Ag<sub>5</sub>Au<sub>6</sub>Ge [C2/m, #12], (010) slab, film 8.6 angstroms in thickness; hybrid DFT (HSE06); DOS within ~0.2 eV of E<sub>F</sub> 0.288 states/eV per atom
CuInNi<sub>2</sub> [I-4m2, #119], (100) slab, film 3.7 angstroms in thickness; DFT-PBEsol; DOS within ~0.2 eV of E<sub>F</sub> 1.158 states/eV per atom
CaCu<sub>2</sub>Zn<sub>2</sub> [I4/mmm, #139], (100) slab, film 8.2 angstroms in thickness; BLYP; DOS within ~0.2 eV of E<sub>F</sub> 0.449 states/eV per atom
Pt3Sn4 [C2/m], (001) surface, 16.2 Å film; WC; DOS within ~0.2 eV of E<sub>F</sub> 0.453 states/eV per atom
CoFe<sub>7</sub> [I4/mmm, #139]; DFT (r2SCAN); DOS within ~0.2 eV of E<sub>F</sub> 0.582 states/eV per atom; spin polarisation near the Fermi level -57.14 %; largest on-site spin moment 2.807 μB
B1 CTh, (001) slab, film 13.2 angstroms in thickness; rev-vdW-DF2; DOS within ~0.2 eV of E<sub>F</sub> 0.405 states/eV per atom
Co<sub>3</sub>Fe<sub>2</sub> [R-3m, #166], (0001) slab, film 4.0 angstroms in thickness; WC; DOS within ~0.2 eV of E<sub>F</sub> 1.068 states/eV per atom; spin polarisation near the Fermi level -75.60 %; largest on-site spin moment 2.650 μB
Ba2Sc2Sb2P [I4/mmm], (100) surface, 12.3 Å film; TASK; DOS within ~0.2 eV of E<sub>F</sub> 0.418 states/eV per atom
Ni7Si3 [C2/m], (100) surface, 6.0 Å film; DFT (r2SCAN) (remark: doubtful: the average over energy may be far from the value at the Fermi level itself, and can even change the other way); DOS within ~0.2 eV of E<sub>F</sub> 0.720 states/eV per atom
PdV<sub>4</sub> [Fmmm, #69], (010) slab, film 4.2 angstroms in thickness; DFT (r2SCAN); DOS within ~0.2 eV of E<sub>F</sub> 1.091 states/eV per atom
tetrataenite (FeNi), (110) slab, film 5.2 angstroms in thickness; DFT-PBEsol; DOS within ~0.2 eV of E<sub>F</sub> 1.010 states/eV per atom; spin polarisation near the Fermi level -61.77 %; largest on-site spin moment 2.919 μB
AlFe [Imma, #74], (001) slab, film 16.3 angstroms in thickness; MS-PBEl (remark: doubtful: the cells may differ in a second way, such as a distortion that only some of them made, so their differences needn't come from the stated change); DOS within ~0.2 eV of E<sub>F</sub> 0.558 states/eV per atom
CoPdTiZr, slab model of the (110) surface, approximately 8 Å thick, indexed in the ordered unit cell, with Fe on the outermost Co sites; hybrid DFT (HSE06); DOS within ~0.2 eV of E<sub>F</sub> 0.489 states/eV per atom
Au5Ag4Zn [P4/mmm]; vdW-DF3-opt1; DOS within ~0.2 eV of E<sub>F</sub> 0.255 states/eV per atom
CaRhSi [P4/nmm, #129], (100) slab, film 10.2 angstroms in thickness; DFT (LDA); DOS within ~0.2 eV of E<sub>F</sub> 0.611 states/eV per atom
CrIr<sub>2</sub> [Cmcm, #63], (001) slab, film 8.5 angstroms in thickness; hybrid DFT (HSE06); DOS within ~0.2 eV of E<sub>F</sub> 0.785 states/eV per atom